First-principles data

HSE06-D3(BJ)//r2SCAN+rVV10 run on fluorinated β-Ga2O3(010) with 11.6×10¹⁴ F/cm², ligand transfer F* + SiCl4 → Cl* + SiFCl3, which hands Cl to a top Ga atom (originally bonded to 3 F and 2 O), 1.37 nm² cell (remark: not checked against measurements; the surface is metastable, as it has a lower form) finished: energy of the most strongly bound state found (relative to the separated reactants) = -1.68 eV
DFT-r2SCAN run on ordered Ga0.75Al0.25P in No. 215, chlorine in an interstitial position, an ordered alloy finished: Bader charge of the Cl atom (defect charge +1) = -0.77 e, Bader charge of the Cl atom (defect charge -1) = -0.86 e
CCSD(T)//ωB97X-D3(BJ) run on gas-phase dissociation InCpCl2 → InCl2 + Cp (remark: not checked against measurements) finished: bond dissociation energy at 0 K = 2.28 eV
HSE06 on r2SCAN geometries run on BP in No. 216, substitutional Ge on the P site at the P-core 30° Shockley partial, Burgers vector 1/6⟨112⟩, line along ⟨110⟩, glide plane (111), core structure: glide set, with its core atoms paired along the line, one defect per 12.8 Å of line (remark: not checked against measurements) finished: most stable charge state (at the core, Fermi level at mid-gap) = -1 e, most stable charge state (in the bulk, Fermi level at mid-gap) = -1 e
DD-PBE0 on HSE06 geometries run on 4H-SiC in P63mc, Si on C's site next to interstitial C, 4H polytype, charge +1, spin 1/2, on the quasi-cubic site of C, about Cs symmetry, nucleus: C with 1 C at 1.43 Å and 3 Si at 1.81 to 1.85 Å, 1.43 Å from the atom with the most spin (remark: this charge is never the stable one) finished: isotropic ¹³C hyperfine coupling a = -12.9 MHz, axial ¹³C hyperfine coupling b (A∥ = a + 2b) = 7.12 MHz, net spin on the atom (in its Voronoi cell) = 0.063 electrons
RPBE//rev-vdW-DF2 run on Ir–F bond scission in IrF* to give Ir* and F* on B-modified Ir(111) (23.3 B adatoms per nm²), 1.03 nm² cell (remark: this method puts whole depositions too far uphill; the surface itself rearranges; the search may have missed a lower arrangement of the layer) finished: reaction energy (each species adsorbed separately) = -0.77 eV
LAK with a full core hole on r2SCAN geometries run on non-crystalline In–Ga–Zn oxide with [In]:[Ga]:[Zn] = 2:1:1, O atom (neighbours Ga at 1.87 Å (which has 4 O), Zn at 1.96 Å (4 O), In at 2.21 Å (6 O), In at 2.59 Å (6 O)), defect-free, quenched sample 7, 1 eV broadening, energy scale calibrated to ZnO's measured peak (remark: not checked against measurements; a learned potential made the glass) finished: peak cross-section of the O K-edge absorption (1st of 3 peaks) = 0.99 Mb, peak cross-section of the O K-edge absorption (2nd of 3 peaks) = 0.80 Mb, peak cross-section of the O K-edge absorption (3rd of 3 peaks) = 0.83 Mb
HSE06 on r2SCAN+rVV10 geometries run on P42/nmc-phase ZrO2 whose cation sites are 6.25% Mg and whose O sites are 3.12% vacant, the vacancies compensating the dopant, clamped to the polar phase's (001) plane at 0% biaxial strain, in its own lowest orientation, one quasi-random Zr30Mg2O62 cell (remark: not checked against measurements; the polar phase is strongly distorted) finished: highest filled level relative to the polar Pca21 film's (aligned at the anions) = -0.18 eV, lowest empty level relative to the polar Pca21 film's (aligned at the anions) = 0.00 eV
HISS run on H interstitial defect near the HfO2–GaN(0001) interface, 2.5 Å into the GaN from interface 1, the Ga face, (0001), of GaN against HfO2, bonded to 1 N at charge +1, bonded to 3 Ga at charge -1 (remark: one site in one model; a metastable level in HSE06; the same calculation in HSE06 missed its lab check) finished: transition level above valence band of GaN (0/-1) = 2.34 eV
PBE0-D3(BJ)//ωB97X-D3(BJ) run on the gas-phase protolysis SiI3OCH3 + HI → SiI4 + CH3OH finished: reaction enthalpy at 298 K = 28.6 kJ/mol
DFT-r2SCAN run on indium gallium oxide (amorphous, 2 In per 1 Ga), O atom (bonded to 1 In and 2 Ga; 2.85 Å from the defect) at interstitial H (charge -1; as H on metal; nearest metals In at 1.8 Å, In at 2.0 Å, In at 2.1 Å, Ga at 3.2 Å and In at 3.5 Å) (remark: such values missed their lab check; a learned potential made the glass; usually not the lowest form at this charge) finished: quadrupole coupling C_Q of ¹⁷O = 4.83 MHz, field-gradient asymmetry η = 0.46
DFT-PBEsol run on GaAs, argon in an interstitial position, in the lowest form on its migration path (remark: the same calculation in r2SCAN missed its lab check) finished: isotropic principal value of the elastic dipole (positive if it expands the crystal) (charge 0) = 11.9 eV
PBEsol ΔSCF on r2SCAN+rVV10 geometries run on amorphous InGaZnO4 with 6.9 OH per nm², C atom (bonded to 3 H and N; one of 2 alike) of intact adsorbed (3-dimethylaminopropyl)dimethylindium, coverage 0.86 per nm² (remark: not checked against measurements; one small patch, and a learned potential made the glass; the surface is metastable, as it has a lower form; partly dissociated, with a bond stretched by over 18%; a bond of the surface opens) finished: core-level C 1s binding-energy shift (relative to C bonded to 3 H and N in gaseous InMe2(dmp)) = -1.32 eV
HISS + transition-state theory with r2SCAN prefactors run on V_O defect in amorphous Ga-Zn oxide, Ga/Zn = 1/2, 156-atom sample no. 7 (remark: a learned potential made the glass; not checked against measurements; corrected for the glass's own relaxation) finished: log10 of the defect's diffusivity in cm²/s (at 100 °C, Fermi level at the conduction band minimum, with trapping at charge 0) = -31.5
r2SCAN+rVV10//rev-vdW-DF2 run on CH3OH adsorbed on Mo(321) precovered with 10.8 F per nm², 1.11 nm² cell (remark: the same calculation in rev-vdW-DF2 missed its lab check on clean surfaces) finished: adsorption energy (negative if bound) = -0.73 eV, change in adsorption energy from the clean surface (positive if weaker) = 0.46 eV
r2SCAN+rVV10//rev-vdW-DF2 run on solid Y(C13H28N3)3 (C13H28N3 has SMILES CC(C)N=C([N-]C(C)C)N(C(C)C)C(C)C), molecular crystal, space group P21/c, 4 formula units per primitive cell, hypothetical packing copied from the Ce analogue (remark: the same calculation in rev-vdW-DF2 missed its lab check on differences between like compounds) finished: static sublimation energy (no vibrations) = 188.3 kJ/mol, sublimation enthalpy at 298 K (estimated as the static energy minus 2RT) = 183.4 kJ/mol
r2SCAN+rVV10 run on cubic zinc-blende Al0.67Sc0.33N with 8.33% of the cations substituted by Ca and 8.33% by Ti, stress-free, one quasi-random Al24Sc16Ti4Ca4N48 cell finished: effective coordination number of Al = 4.0, mean bond length of Al = 1.919 Å, effective coordination number of Sc = 3.9, mean bond length of Sc = 2.077 Å, effective coordination number of Ca = 4.0, mean bond length of Ca = 2.286 Å
B3LYP-D4/C-PCM with no outer waters run on [La(HO2)2(OH)(H2O)3]⁰(aq), roughly dodecahedral, singlet, ligand bound by 2 O and 2 OH, protonated at coordinated O ×2; ligand, in any protonation state: peroxide finished: longest bond length from La to water = 3.090 Å
one-shot HSE06 on r2SCAN+rVV10 orbitals and geometries run on freestanding (101)-oriented tetragonal Hf0.5Zr0.5O2 (P42/nmc) thin film with a thickness of 6 cation layers, indexed on a 3.6 × 3.6 × 5.2 Å cell, Hf and Zr in alternate planes, bare, doped with 1 Ce for Hf per 45 Å² cell, dopants in the outermost cation layer (remark: not checked against measurements) finished: solution energy (taking up fluorite CeO2 and giving off monoclinic HfO2) = -0.796 eV per Ce
LAK on r2SCAN geometries run on non-crystalline In–Ga–Zn oxide with [In]:[Ga]:[Zn] = 1:4:1, O atom (bonded to 2 Ga and 1 Zn; to 3 Ga without the defect; 2.97 Å from the defect) at interstitial H (charge -1; as a hydroxyl; nearest metals Ga at 2.5 Å, Ga at 2.5 Å, Ga at 2.7 Å, Ga at 2.9 Å and Zn at 2.9 Å) (remark: such values missed their lab check; a learned potential made the glass; metals trap two of the electrons, and in HSE06 such forms are almost never as stable as charge +1; includes a lasting rearrangement of the glass) finished: quadrupole coupling C_Q of ¹⁷O = 6.56 MHz
DD-RSH-CAM run on ordered Ga0.875Al0.125As in No. 216, platinum dopant on an aluminum site, an ordered alloy finished: distance from the Pt atom to its nearest neighbour, As (charge +1) = 2.40 Å, displacement of the Pt atom from the lattice site (charge +1) = 0.10 Å, distance from the Pt atom to its nearest neighbour, As (charge 0) = 2.40 Å, displacement of the Pt atom from the lattice site (charge 0) = 0.09 Å, distance from the Pt atom to its nearest neighbour, As (charge -1) = 2.43 Å, displacement of the Pt atom from the lattice site (charge -1) = 0.11 Å
DFT-PBEsol run on α-cristobalite SiO2(101) with 4.9 single silanols per nm², band of the Si-O stretch of O bonded to Hf and Si (mixed with the Hf-O stretch of O bonded to Hf and Si; one mode per cell) at the reacting site before the step O-HfCl3* + tBuOH → O-HfCl2(OtBu)* + HCl (earlier: HfCl4 binds at O-H and loses Cl as HCl), 1.6 nm² cell (remark: such values missed their lab check in r2SCAN+rVV10) finished: harmonic wavenumber = 1009 cm-1
HSE06 on r2SCAN geometries run on non-crystalline In–Ga–Zn oxide with [In]:[Ga]:[Zn] = 2:3:1, In atom (bonded to 5 O; to 6 O without the defect; 2.81 Å from the defect) at an O vacancy holding one H (charge -1; as H on metal; the missing O was bonded to 1 In, 2 Ga and 1 Zn; nearest metals Ga at 1.6 Å, Ga at 1.8 Å, Zn at 2.5 Å, In at 2.8 Å and Ga at 3.3 Å) (remark: such values missed their lab check, which had only other elements; a learned potential made the glass; metals trap two of the electrons, and in HSE06 such forms are almost never as stable as charge +1) finished: quadrupole coupling C_Q of ¹¹⁵In = 241 MHz
HSE06 on r2SCAN geometries run on indium zinc oxide (amorphous, 1 In per 1 Zn), Zn atom (neighbours O at 1.85, 1.86, 2.13 and 2.15 Å; nearest metal Zn at 2.77 Å; 2.11 Å from the defect) at an O vacancy (charge +2; the missing O was bonded to 1 In and 2 Zn; nearest metals Zn at 2.0 Å, Zn at 2.1 Å, In at 2.2 Å, Zn at 3.4 Å and Zn at 3.6 Å) (remark: such values missed their lab check; a learned potential made the glass) finished: quadrupole coupling C_Q of ⁶⁷Zn = -41.8 MHz, field-gradient asymmetry η = 0.21
HSE06 on r2SCAN geometries run on indium zinc oxide (amorphous, 2 In per 1 Zn), O atom (bonded to 2 In and 2 Zn; 3.16 Å from the defect) at an O vacancy holding two H (charge +2; as one H on metal and a hydroxyl; the missing O was bonded to 4 In; nearest metals In at 1.9 Å, In at 2.0 Å, In at 2.4 Å, In at 2.6 Å and In at 3.3 Å) (remark: such values missed their lab check; a learned potential made the glass; includes a lasting rearrangement of the glass) finished: quadrupole coupling C_Q of ¹⁷O = 2.65 MHz
rev-vdW-DF2 run on SiH3SiH2SiH2* on CsCl-structured RuSi(110), Ru/Si-terminated, precovered with 7.2 Cl nm⁻², 0.97 nm² cell (remark: this method missed its lab check on clean surfaces; the surface itself rearranges; the layer rearranges into a higher form than its reference, and a lower one may exist; an adsorbate has partly split) finished: change in adsorption energy from the clean surface (positive if weaker) = 2.27 eV
harmonic transition-state theory on RPBE//rev-vdW-DF2 run on the reaction CHCHCHCHC* → CHCHCHC* + CH* on Pt(111) finished: log10 of the forward rate constant in s⁻¹ (200 °C) = 1.2, log10 of the forward rate constant in s⁻¹ (300 °C) = 3.3, log10 of the forward rate constant in s⁻¹ (400 °C) = 4.9, log10 of the backward rate constant in s⁻¹ (300 °C, per site at unit coverages) = 0.9
ωB97M-V/SMD//B3LYP-D4 run on Al-O bond breaking by acid hydrolysis (H3O⁺, aqueous) in the AlCl2(H2O)-OAl(OH)2(H2O) cluster model of Al2O3, 3 further explicit waters, etchant at 1 mol/L, hydrolysis (remark: this method missed its lab check; the metal has fewer neighbors than in many solids, so may react far more easily than its film; the metal may hold too few waters; ωB97M-V's barriers on metals are below measured ones; forms with a further bridge, which can be much lower, were left out) finished: gas-phase electronic part of the Gibbs energy barrier at 25 °C = -8.3 kJ/mol, continuum solvation part of the Gibbs energy barrier at 25 °C = 50.6 kJ/mol, zero-point part of the Gibbs energy barrier at 25 °C = -7.2 kJ/mol, thermal enthalpy part of the Gibbs energy barrier at 25 °C = 1.5 kJ/mol, entropic (-TΔS) part of the Gibbs energy barrier at 25 °C = -4.7 kJ/mol
LAK with a full core hole on r2SCAN geometries run on non-crystalline In–Ga–Zn oxide with [In]:[Ga]:[Zn] = 4:1:1, O atom (neighbours Ga at 1.89 Å (which has 4 O), Ga at 1.89 Å (4 O), In at 2.27 Å (5 O), In at 2.28 Å (6 O); 2.49 Å from the defect) at an O vacancy (charge +2; the missing O was bonded to 3 In and 1 Ga; nearest metals Ga at 2.3 Å, In at 2.6 Å, In at 2.6 Å, In at 2.6 Å and Zn at 2.7 Å), 1 eV broadening, energy scale calibrated to ZnO's measured peak (remark: not checked against measurements; a learned potential made the glass) finished: peak cross-section of the O K-edge absorption (1st of 2 peaks) = 1.08 Mb, peak cross-section of the O K-edge absorption (2nd of 2 peaks) = 0.99 Mb
DFT-PBEsol run on polar orthorhombic (Pca21) Hf0.75Zr0.25O2 with Sc on 12.5% of the cation sites and compensating vacancies on 3.12% of the O sites, stress-free, one quasi-random Hf21Zr7Sc4O62 cell, uniform polarization reversal with the polar and spacer layers swapping roles (remark: not checked against measurements) finished: switching barrier = 39.4 meV per formula unit, energy of the reversed state relative to the start, with the dopants left in place = 28.3 meV per formula unit, spontaneous polarization (half the charge switched along c) = 41.5 μC/cm²
DFT-r2SCAN run on amorphous In-Zn oxide (In:Zn = 1:2), O atom (of those within 4 Å) whose 1s level changes most at an O vacancy holding one H (charge -1; with two electrons trapped on metals) (remark: such values missed their lab check; a learned potential made the glass; most sites may ionize in a larger cell; some sites include a lasting rearrangement of the glass; most sites are probably less stable than at charge +1) finished: size of the quadrupole coupling C_Q of ¹⁷O (mean over 24 sites) = 3.04 MHz, size of the quadrupole coupling C_Q of ¹⁷O (lowest of 24 sites) = 1.39 MHz, size of the quadrupole coupling C_Q of ¹⁷O (highest of 24 sites) = 5.37 MHz, scatter (1σ) of the size of the quadrupole coupling C_Q of ¹⁷O (over 24 sites) = 1.18 MHz, size of the quadrupole coupling C_Q of ¹⁷O (mean over the 3 sites where it's bonded to 2 In and 1 Zn) = 4.76 MHz, size of the quadrupole coupling C_Q of ¹⁷O (mean over the 7 sites where it's bonded to 2 In and 2 Zn) = 2.52 MHz
LAK on r2SCAN geometries run on amorphous In-Ga oxide (In:Ga = 1:5), O atom (bonded to 3 Ga; 3.05 Å from the defect) at an O vacancy (charge 0; the missing O was bonded to 1 In and 2 Ga; nearest metals Ga at 1.3 Å, Ga at 1.4 Å, In at 2.6 Å, Ga at 3.3 Å and In at 3.7 Å) (remark: such values missed their lab check; a learned potential made the glass) finished: quadrupole coupling C_Q of ¹⁷O = 5.35 MHz